{"compound": "RhAu3", "space_group": "Pm-3m", "method": "LDA (VWN)", "remark": "doubtful: it includes the strain energy of another functional's geometry", "mixing enthalpy (reference states: Au and Rh, both in space group Fm-3m) [meV atom⁻¹]": 160.3}